DFT results

MnB₄ (space group No. 58), +1% biaxial strain in the (100) plane by AM05 → magnetization M 0.10 μ_B/atom